rev-vdW-DF2 gives the band of the O-C stretch of CH3 bonded to O (2 modes per cell) at the reacting site after the step O-H* + Si(nPr)(OMe)3 → O-Si(nPr)(OMe)2* + MeOH on SiO2(101) (α-cristobalite, 4.9 single silanols/nm²) (1.6 nm² cell) (remark: the product may have lower forms) a mean length of the stretching bonds of 1.440 Å.